First-principles data

fluorine substituting for oxygen in amorphous indium gallium zinc oxide (In:Ga:Zn = 3:2:1), O site, d(Ga–O) = 1.86, 1.95 Å and d(In–O) = 2.15 Å in the defect-free cell
functional: DD-PBE0
remark: a learned potential made the glass; not checked against measurements; one site in one model; includes a lasting rearrangement of the glass
trap depth Ec − Et (+/-): -0.59 eV

second transition state in the aqueous oxidation of the Si-H bond of Si(OSiH3)3-H (a cluster model of silicon's native oxide) by H2O2 with H3O⁺, 3 further explicit waters, etchant at 1 mol/L, its parts already together, multistep oxidation; at this point: H-O forms, Si-H breaks, O-O breaks and 2 H transfers
functional: ωB97M-V/SMD//B3LYP-D4
Wiberg bond order between the central Si and the leaving H: 0.59
IAO atomic charge at the Si centre: 1.68 e
IAO charge on the leaving H: -0.22 e

fluorinated (1̄11)-oriented surface of monoclinic-phase HfO₂ with fluorine at 18.3 atoms per square nanometre, one impact of a neutral 25 eV Ar atom, target at 0 K, bombarded at normal incidence, line of incidence 1.14 Å from F (1.0 Å above the surface) and 1.30 Å from Hf (0.5 Å deep), depth zero at the highest host atom, negative on the vacuum side
functional: r²SCAN molecular dynamics
remark: one trajectory, not a mean
potential energy change at 37.3 fs: 12.70 eV
potential energy change at 56.1 fs: 13.11 eV
potential energy change at 98.1 fs: 13.64 eV
potential energy change at 116.1 fs: 11.52 eV
potential energy change at 134.1 fs: 11.21 eV
potential energy change at 170.1 fs: 9.59 eV

amorphous Si₃N₄, surface groups: 4.3 NH₂/nm² + 4.3 NH/nm², reaction [C2H3O2]* + WCl5 → Cl* + [C2H3O2]WCl4 at a full inhibitor layer of acetic acid (bound by AcOH + NH2* → C2H3O2* + NH3; 4.3 per nm²), less one molecule per cell,, in-plane cell area 1.16 nm², pressure of the gas 10 Pa
functional: transition-state theory on rev-vdW-DF2//r²SCAN+rVV10
remark: not checked against measurements; its edge-sharing tetrahedra may be unusually reactive; one patch of a glass that a learned potential made; the slab has a lower form; with estimated vibrations
log10 of the net rate per site in s⁻¹ at 250 °C, for this reaction in the absence of competing ones: -8.9
log10 of the net rate per site in s⁻¹ at 400 °C, for this reaction in the absence of competing ones: -7.2
log10 of the net rate per site in s⁻¹ at 550 °C, for this reaction in the absence of competing ones: -6.1

[Al(H₂O)₆]³⁺(aq) + H₂PO₂⁻(aq) ⇌ [Al(H₂PO₂)(H₂O)₅]²⁺(aq) + H₂O, ligand, in any protonation state: hypophosphite
functional: r²SCAN-D4/SMD//B3LYP-D4 with no outer waters
remark: the same calculation in ωB97M-V/SMD missed its lab check; the method's mean absolute error on like measurements is 8.8 log units
log10 of the stability constant at 25 °C: 13.5

LaPt (Cmcm), averaged over orientations, single crystal with fully diffuse surfaces
functional: r²SCAN + a Boltzmann size-effect model
remark: not checked against measurements; its bulk resistivity comes from a calculation that missed its lab check
thin-film resistivity at 295 K and 5 nm thickness: 31.3 μΩ cm
thin-film resistivity at 295 K and 10 nm thickness: 25.3 μΩ cm
thin-film resistivity at 295 K and 20 nm thickness: 22.2 μΩ cm
thin-film resistivity at 295 K and 50 nm thickness: 20.5 μΩ cm

GaAs(110) surface without adsorbates, reaction P (adatom) + As (top layer) → P (top layer) + As (adatom) (an adatom's exchange into the top layer), surface cell area 1.35 nm²
functional: rev-vdW-DF2//r²SCAN+rVV10
remark: not checked against measurements
energy change of the reaction: -0.22 eV

fcc Rh(111)/TaN(111)/fcc Rh(111) junction with 15 atomic layers of Ta-terminated rock-salt TaN, bottom/middle/top, surface cell ratio 4:3:4, ε_max = 0.1%, in-plane rotation of close-packed rows between adjacent crystals 30° (lower interface), 30° (upper interface), twin-related leads
functional: r2SCAN meta-GGA
remark: an idealized interface; a lower structure may exist
lower-interface interlayer spacing, Rh–TaN: 2.17 angstrom
min. Rh-N interatomic distance, Rh/TaN (bottom interface): 3.53 angstrom
min. Rh-Ta interatomic distance, Rh/TaN (bottom interface): 2.41 angstrom